Computed values

* orthorhombic BiLiO3 (space group Pccn), neutral vacancy on the Bi sublattice (V_Bi): DFT-r2SCAN vacancy-induced change in total magnetic moment 1 Bohr magnetons
* monoclinic InZnAgSe3 (space group Cm), neutral vacancy on the Ag sublattice (V_Ag): r2SCAN+rVV10 vacancy-induced change in total magnetic moment 0.00 Bohr magnetons
* tetragonal CdAg2GeTe4 (space group I-4), neutral vacancy on the Cd sublattice (V_Cd): r2SCAN+rVV10 vacancy-induced change in total magnetic moment 0.00 Bohr magnetons
* tetragonal Pd3AgS4 (space group P4_2/m), neutral vacancy on the S sublattice (V_S): DFT-r2SCAN vacancy-induced change in total magnetic moment 0.00 Bohr magnetons
* rhombohedral Tl3AsSe3 (space group R3m), neutral vacancy on the Se sublattice (V_Se): DFT-r2SCAN vacancy-induced change in total magnetic moment 0.00 Bohr magnetons
* orthorhombic CdAg3Sr4 (space group Pmm2), neutral vacancy on the Sr sublattice (V_Sr): DFT-r2SCAN vacancy-induced change in total magnetic moment 0.00 Bohr magnetons
* tetragonal Zn2GeSe4 (space group I-42m), neutral vacancy on the Zn sublattice (V_Zn): r2SCAN+rVV10 vacancy-induced change in total magnetic moment 1.99 Bohr magnetons
* orthorhombic V2Cd3O8 (space group Pmc2_1), neutral vacancy on the O sublattice (v_O): DFT-r2SCAN vacancy-induced change in total magnetic moment 0.00 Bohr magnetons